Simulation summary

## an isolated pair of neutral Sr and Pt atoms, lowest electronic state found
scalar-relativistic r2SCAN results
energy of the highest occupied orbital at an internuclear distance of 0.35 Å: -4.53 eV
energy of the highest occupied orbital at an internuclear distance of 0.4 Å: -1.91 eV
energy of the highest occupied orbital at an internuclear distance of 0.45 Å: -1.66 eV
energy of the highest occupied orbital at an internuclear distance of 0.5 Å: -2.77 eV
energy of the highest occupied orbital at an internuclear distance of 0.6 Å: -2.58 eV
energy of the highest occupied orbital at an internuclear distance of 0.7 Å: -2.26 eV

## free pair of neutral helium and gold atoms, lowest-energy electronic state found
scalar-relativistic r2SCAN results
energy of the highest occupied orbital at an internuclear distance of 0.1 Å: -2.98 eV
energy of the highest occupied orbital at an internuclear distance of 0.125 Å: -3.00 eV
energy of the highest occupied orbital at an internuclear distance of 0.15 Å: -3.02 eV
energy of the highest occupied orbital at an internuclear distance of 0.2 Å: -3.04 eV
energy of the highest occupied orbital at an internuclear distance of 0.25 Å: -3.06 eV
energy of the highest occupied orbital at an internuclear distance of 0.3 Å: -3.11 eV

## free pair of neutral carbon and silicon atoms, lowest-energy electronic state found
scalar-relativistic r2SCAN results
energy of the highest occupied orbital at an internuclear distance of 1.3 Å: -6.95 eV
energy of the highest occupied orbital at an internuclear distance of 1.4 Å: -6.75 eV
energy of the highest occupied orbital at an internuclear distance of 1.5 Å: -6.41 eV

## an isolated pair of neutral Mg and S atoms, lowest electronic state found
scalar-relativistic r2SCAN results
energy of the highest occupied orbital at an internuclear distance of 1.5 Å: -6.04 eV
energy of the highest occupied orbital at an internuclear distance of 1.6 Å: -5.98 eV
energy of the highest occupied orbital at an internuclear distance of 1.8 Å: -5.47 eV
energy of the highest occupied orbital at an internuclear distance of 2 Å: -5.16 eV

## free pair of neutral copper and zirconium atoms, lowest-energy electronic state found
scalar-relativistic r2SCAN results
energy of the highest occupied orbital at an internuclear distance of 0.25 Å: -4.61 eV
energy of the highest occupied orbital at an internuclear distance of 0.3 Å: -4.54 eV
energy of the highest occupied orbital at an internuclear distance of 0.35 Å: -3.19 eV
energy of the highest occupied orbital at an internuclear distance of 0.4 Å: -3.29 eV
energy of the highest occupied orbital at an internuclear distance of 0.45 Å: -2.68 eV
energy of the highest occupied orbital at an internuclear distance of 0.5 Å: -3.38 eV

## free pair of neutral gold and mercury atoms, lowest-energy electronic state found
scalar-relativistic r2SCAN results
energy of the highest occupied orbital at an internuclear distance of 1 Å: -6.02 eV
energy of the highest occupied orbital at an internuclear distance of 1.1 Å: -5.73 eV
energy of the highest occupied orbital at an internuclear distance of 1.2 Å: -5.52 eV
energy of the highest occupied orbital at an internuclear distance of 1.3 Å: -4.55 eV
energy of the highest occupied orbital at an internuclear distance of 1.4 Å: -3.86 eV
energy of the highest occupied orbital at an internuclear distance of 1.5 Å: -3.66 eV

## free pair of neutral sulfur and vanadium atoms, lowest-energy electronic state found
scalar-relativistic r2SCAN results
energy of the highest occupied orbital at an internuclear distance of 1.8 Å: -4.18 eV

## free pair of neutral xenon and lanthanum atoms, lowest-energy electronic state found
scalar-relativistic r2SCAN results
energy of the highest occupied orbital at an internuclear distance of 0.35 Å: -3.61 eV
energy of the highest occupied orbital at an internuclear distance of 0.4 Å: -2.28 eV
energy of the highest occupied orbital at an internuclear distance of 0.45 Å: -2.18 eV
energy of the highest occupied orbital at an internuclear distance of 0.5 Å: -7.57 eV
energy of the highest occupied orbital at an internuclear distance of 0.6 Å: -5.71 eV
energy of the highest occupied orbital at an internuclear distance of 0.7 Å: -3.83 eV

## free pair of neutral hydrogen and cesium atoms, lowest-energy electronic state found
scalar-relativistic r2SCAN results
energy of the highest occupied orbital at an internuclear distance of 0.05 Å: -3.12 eV
energy of the highest occupied orbital at an internuclear distance of 0.07 Å: -3.09 eV
energy of the highest occupied orbital at an internuclear distance of 0.1 Å: -3.08 eV
energy of the highest occupied orbital at an internuclear distance of 0.125 Å: -3.09 eV
energy of the highest occupied orbital at an internuclear distance of 0.15 Å: -3.06 eV
energy of the highest occupied orbital at an internuclear distance of 0.2 Å: -2.15 eV

## free pair of neutral yttrium and tellurium atoms, lowest-energy electronic state found
scalar-relativistic r2SCAN results
energy of the highest occupied orbital at an internuclear distance of 0.35 Å: -4.37 eV
energy of the highest occupied orbital at an internuclear distance of 0.4 Å: -3.27 eV
energy of the highest occupied orbital at an internuclear distance of 0.45 Å: -3.66 eV
energy of the highest occupied orbital at an internuclear distance of 0.5 Å: -4.46 eV
energy of the highest occupied orbital at an internuclear distance of 0.6 Å: -4.55 eV
energy of the highest occupied orbital at an internuclear distance of 0.7 Å: -3.82 eV

## free pair of neutral xenon and lutetium atoms, lowest-energy electronic state found
scalar-relativistic r2SCAN results
energy of the highest occupied orbital at an internuclear distance of 0.4 Å: -4.73 eV
energy of the highest occupied orbital at an internuclear distance of 0.45 Å: -2.95 eV
energy of the highest occupied orbital at an internuclear distance of 0.5 Å: -2.83 eV
energy of the highest occupied orbital at an internuclear distance of 0.6 Å: -4.18 eV
energy of the highest occupied orbital at an internuclear distance of 0.7 Å: -3.80 eV
energy of the highest occupied orbital at an internuclear distance of 0.8 Å: -3.60 eV

## free pair of neutral aluminum and chromium atoms, lowest-energy electronic state found
scalar-relativistic r2SCAN results
energy of the highest occupied orbital at an internuclear distance of 0.15 Å: -6.66 eV
energy of the highest occupied orbital at an internuclear distance of 0.2 Å: -6.06 eV
energy of the highest occupied orbital at an internuclear distance of 0.25 Å: -6.06 eV
energy of the highest occupied orbital at an internuclear distance of 0.3 Å: -4.40 eV
energy of the highest occupied orbital at an internuclear distance of 0.35 Å: -3.64 eV
energy of the highest occupied orbital at an internuclear distance of 0.4 Å: -4.10 eV

## free pair of neutral helium and nickel atoms, lowest-energy electronic state found
scalar-relativistic r2SCAN results
energy of the highest occupied orbital at an internuclear distance of 0.05 Å: -5.85 eV
energy of the highest occupied orbital at an internuclear distance of 0.07 Å: -5.79 eV
energy of the highest occupied orbital at an internuclear distance of 0.1 Å: -5.74 eV
energy of the highest occupied orbital at an internuclear distance of 0.125 Å: -5.73 eV
energy of the highest occupied orbital at an internuclear distance of 0.15 Å: -5.74 eV
energy of the highest occupied orbital at an internuclear distance of 0.2 Å: -5.77 eV

## system of two uncharged Ge atoms in free space, lowest-energy electronic state found
scalar-relativistic r2SCAN results
energy of the highest occupied orbital at an internuclear distance of 2 Å: -5.32 eV

## free pair of neutral phosphorus and mercury atoms, lowest-energy electronic state found
scalar-relativistic r2SCAN results
energy of the highest occupied orbital at an internuclear distance of 0.6 Å: -2.06 eV
energy of the highest occupied orbital at an internuclear distance of 0.7 Å: -3.17 eV
energy of the highest occupied orbital at an internuclear distance of 0.8 Å: -6.99 eV
energy of the highest occupied orbital at an internuclear distance of 0.9 Å: -6.38 eV
energy of the highest occupied orbital at an internuclear distance of 1 Å: -6.05 eV
energy of the highest occupied orbital at an internuclear distance of 1.1 Å: -5.68 eV

## free pair of neutral lanthanum and gold atoms, lowest-energy electronic state found
scalar-relativistic r2SCAN results
energy of the highest occupied orbital at an internuclear distance of 1.5 Å: -3.02 eV
energy of the highest occupied orbital at an internuclear distance of 1.6 Å: -2.91 eV
energy of the highest occupied orbital at an internuclear distance of 1.8 Å: -2.67 eV
energy of the highest occupied orbital at an internuclear distance of 2 Å: -3.01 eV
energy of the highest occupied orbital at an internuclear distance of 2.2 Å: -2.80 eV
energy of the highest occupied orbital at an internuclear distance of 2.4 Å: -2.92 eV

## free pair of neutral arsenic and rhodium atoms, lowest-energy electronic state found
scalar-relativistic r2SCAN results
energy of the highest occupied orbital at an internuclear distance of 0.3 Å: -4.84 eV
energy of the highest occupied orbital at an internuclear distance of 0.35 Å: -5.38 eV
energy of the highest occupied orbital at an internuclear distance of 0.4 Å: -6.09 eV
energy of the highest occupied orbital at an internuclear distance of 0.45 Å: -5.93 eV
energy of the highest occupied orbital at an internuclear distance of 0.5 Å: -5.05 eV
energy of the highest occupied orbital at an internuclear distance of 0.6 Å: -4.69 eV

## free pair of neutral lutetium and bismuth atoms, lowest-energy electronic state found
scalar-relativistic r2SCAN results
energy of the highest occupied orbital at an internuclear distance of 1.6 Å: -4.52 eV
energy of the highest occupied orbital at an internuclear distance of 1.8 Å: -4.60 eV
energy of the highest occupied orbital at an internuclear distance of 2 Å: -4.76 eV
energy of the highest occupied orbital at an internuclear distance of 2.2 Å: -4.80 eV
energy of the highest occupied orbital at an internuclear distance of 2.4 Å: -4.43 eV
energy of the highest occupied orbital at an internuclear distance of 2.6 Å: -4.17 eV

## free pair of neutral cadmium and osmium atoms, lowest-energy electronic state found
scalar-relativistic r2SCAN results
energy of the highest occupied orbital at an internuclear distance of 0.4 Å: -3.93 eV
energy of the highest occupied orbital at an internuclear distance of 0.45 Å: -4.83 eV
energy of the highest occupied orbital at an internuclear distance of 0.5 Å: -5.39 eV
energy of the highest occupied orbital at an internuclear distance of 0.6 Å: -6.07 eV
energy of the highest occupied orbital at an internuclear distance of 0.7 Å: -5.59 eV
energy of the highest occupied orbital at an internuclear distance of 0.8 Å: -5.48 eV

## an isolated pair of neutral V and Hf atoms, lowest electronic state found
scalar-relativistic r2SCAN results
energy of the highest occupied orbital at an internuclear distance of 0.7 Å: -5.09 eV
energy of the highest occupied orbital at an internuclear distance of 0.8 Å: -4.87 eV
energy of the highest occupied orbital at an internuclear distance of 0.9 Å: -4.27 eV
energy of the highest occupied orbital at an internuclear distance of 1 Å: -3.98 eV
energy of the highest occupied orbital at an internuclear distance of 1.1 Å: -3.85 eV
energy of the highest occupied orbital at an internuclear distance of 1.2 Å: -3.64 eV

## free pair of neutral sodium and iodine atoms, lowest-energy electronic state found
scalar-relativistic r2SCAN results
energy of the highest occupied orbital at an internuclear distance of 1.8 Å: -5.40 eV
energy of the highest occupied orbital at an internuclear distance of 2 Å: -5.69 eV
energy of the highest occupied orbital at an internuclear distance of 2.2 Å: -5.63 eV

## an isolated pair of neutral Cd and Bi atoms, lowest electronic state found
scalar-relativistic r2SCAN results
energy of the highest occupied orbital at an internuclear distance of 0.4 Å: -3.94 eV
energy of the highest occupied orbital at an internuclear distance of 0.45 Å: -2.93 eV
energy of the highest occupied orbital at an internuclear distance of 0.5 Å: -3.14 eV
energy of the highest occupied orbital at an internuclear distance of 0.6 Å: -2.67 eV
energy of the highest occupied orbital at an internuclear distance of 0.7 Å: -2.42 eV
energy of the highest occupied orbital at an internuclear distance of 0.8 Å: -1.62 eV

## an isolated pair of neutral Ar and Cr atoms, lowest electronic state found
scalar-relativistic r2SCAN results
energy of the highest occupied orbital at an internuclear distance of 1.8 Å: -2.89 eV
energy of the highest occupied orbital at an internuclear distance of 2 Å: -3.04 eV
energy of the highest occupied orbital at an internuclear distance of 2.2 Å: -3.22 eV
energy of the highest occupied orbital at an internuclear distance of 2.4 Å: -3.39 eV
energy of the highest occupied orbital at an internuclear distance of 2.6 Å: -3.53 eV
energy of the highest occupied orbital at an internuclear distance of 2.8 Å: -3.63 eV

## free pair of neutral sodium and arsenic atoms, lowest-energy electronic state found
scalar-relativistic r2SCAN results
energy of the highest occupied orbital at an internuclear distance of 0.5 Å: -5.61 eV
energy of the highest occupied orbital at an internuclear distance of 0.6 Å: -5.50 eV
energy of the highest occupied orbital at an internuclear distance of 0.7 Å: -5.87 eV
energy of the highest occupied orbital at an internuclear distance of 0.8 Å: -5.31 eV
energy of the highest occupied orbital at an internuclear distance of 0.9 Å: -5.03 eV
energy of the highest occupied orbital at an internuclear distance of 1 Å: -4.86 eV

## free pair of neutral oxygen and titanium atoms, lowest-energy electronic state found
scalar-relativistic r2SCAN results
energy of the highest occupied orbital at an internuclear distance of 0.9 Å: -2.87 eV
energy of the highest occupied orbital at an internuclear distance of 1 Å: -2.92 eV
energy of the highest occupied orbital at an internuclear distance of 1.1 Å: -2.92 eV
energy of the highest occupied orbital at an internuclear distance of 1.2 Å: -3.14 eV
energy of the highest occupied orbital at an internuclear distance of 1.3 Å: -3.48 eV
energy of the highest occupied orbital at an internuclear distance of 1.4 Å: -3.89 eV

## free pair of neutral argon and thallium atoms, lowest-energy electronic state found
scalar-relativistic r2SCAN results
energy of the highest occupied orbital at an internuclear distance of 0.3 Å: -3.06 eV
energy of the highest occupied orbital at an internuclear distance of 0.35 Å: -3.02 eV
energy of the highest occupied orbital at an internuclear distance of 0.4 Å: -2.44 eV
energy of the highest occupied orbital at an internuclear distance of 0.45 Å: -2.12 eV
energy of the highest occupied orbital at an internuclear distance of 0.5 Å: -2.25 eV
energy of the highest occupied orbital at an internuclear distance of 0.6 Å: -3.55 eV

## free pair of neutral argon and platinum atoms, lowest-energy electronic state found
scalar-relativistic r2SCAN results
energy of the highest occupied orbital at an internuclear distance of 0.3 Å: -3.98 eV
energy of the highest occupied orbital at an internuclear distance of 0.35 Å: -3.79 eV
energy of the highest occupied orbital at an internuclear distance of 0.4 Å: -3.48 eV
energy of the highest occupied orbital at an internuclear distance of 0.45 Å: -3.26 eV
energy of the highest occupied orbital at an internuclear distance of 0.5 Å: -3.09 eV
energy of the highest occupied orbital at an internuclear distance of 0.6 Å: -3.04 eV

## free pair of neutral chromium and iron atoms, lowest-energy electronic state found
scalar-relativistic r2SCAN results
energy of the highest occupied orbital at an internuclear distance of 1.1 Å: -3.07 eV
energy of the highest occupied orbital at an internuclear distance of 1.2 Å: -2.89 eV
energy of the highest occupied orbital at an internuclear distance of 1.3 Å: -2.53 eV
energy of the highest occupied orbital at an internuclear distance of 1.4 Å: -2.78 eV
energy of the highest occupied orbital at an internuclear distance of 1.5 Å: -2.89 eV
energy of the highest occupied orbital at an internuclear distance of 1.6 Å: -2.82 eV

## free pair of neutral beryllium and aluminum atoms, lowest-energy electronic state found
scalar-relativistic r2SCAN results
energy of the highest occupied orbital at an internuclear distance of 2 Å: -4.39 eV
energy of the highest occupied orbital at an internuclear distance of 2.2 Å: -4.13 eV

## free pair of neutral phosphorus and osmium atoms, lowest-energy electronic state found
scalar-relativistic r2SCAN results
energy of the highest occupied orbital at an internuclear distance of 1.2 Å: -4.68 eV
energy of the highest occupied orbital at an internuclear distance of 1.3 Å: -4.27 eV
energy of the highest occupied orbital at an internuclear distance of 1.4 Å: -5.01 eV
energy of the highest occupied orbital at an internuclear distance of 1.5 Å: -5.09 eV
energy of the highest occupied orbital at an internuclear distance of 1.6 Å: -5.11 eV
energy of the highest occupied orbital at an internuclear distance of 1.8 Å: -5.09 eV

## an isolated pair of neutral F and Mg atoms, lowest electronic state found
scalar-relativistic r2SCAN results
energy of the highest occupied orbital at an internuclear distance of 0.1 Å: -2.49 eV
energy of the highest occupied orbital at an internuclear distance of 0.15 Å: -1.79 eV
energy of the highest occupied orbital at an internuclear distance of 0.2 Å: -5.47 eV
energy of the highest occupied orbital at an internuclear distance of 0.25 Å: -8.21 eV
energy of the highest occupied orbital at an internuclear distance of 0.3 Å: -6.57 eV
energy of the highest occupied orbital at an internuclear distance of 0.35 Å: -5.49 eV

## free pair of neutral ruthenium and xenon atoms, lowest-energy electronic state found
scalar-relativistic r2SCAN results
energy of the highest occupied orbital at an internuclear distance of 1.4 Å: -5.45 eV
energy of the highest occupied orbital at an internuclear distance of 1.5 Å: -4.81 eV
energy of the highest occupied orbital at an internuclear distance of 1.6 Å: -4.32 eV
energy of the highest occupied orbital at an internuclear distance of 1.8 Å: -4.30 eV
energy of the highest occupied orbital at an internuclear distance of 2 Å: -4.10 eV
energy of the highest occupied orbital at an internuclear distance of 2.2 Å: -3.81 eV